Simulation summary

Ni₂GeP (space group Pbcm) by r2SCAN → heat of formation -0.4 eV per atom
In₂Ti₅N₃ (space group R-3m) by r2SCAN → heat of formation -1.4 eV per atom
La5Sb4S (space group R-3m) by r2SCAN → heat of formation -1.7 eV per atom
Ti₂NbZn (space group F-43m) by r2SCAN → heat of formation 0.0 eV per atom
Sr2CuCrO3S (space group P4/nmm) by HSEsol → heat of formation -2.3 eV per atom
Sb₂OSe₂ (space group C2/m) by r2SCAN+rVV10 → heat of formation -0.7 eV per atom
CaTiAs2 (space group R-3m) by r2SCAN → heat of formation -1.2 eV per atom
ScIn3S6 (space group R3) by r2SCAN → heat of formation -1.1 eV per atom